DFT results

When monoclinic cobalt hafnium sulfide CoHf₄S₈ (C2/m) is calculated with DFT-r2SCAN, the formation energy is -1.62 eV atom⁻¹.

We ran DFT-r2SCAN on orthorhombic titanium tungsten germanide Ti₄W₂Ge₅ (Ibam) and found that its formation energy is -0.44 eV atom⁻¹.